Simulation summary

Crystal & Method & Activation barrier from reactants adsorbed at infinite separation [eV] \\
\hline
cyclo[C(C(C)(CH$_3$))CHCHC(CH)CHCH](ads) + O(ads) → cyclo[C(C(C)(CH$_3$))CHCHC(C)CHCH](ads) + OH(ads) on Ru(10$\bar{1}$1) & RPBE//rev-vdW-DF2 & 1.31 \\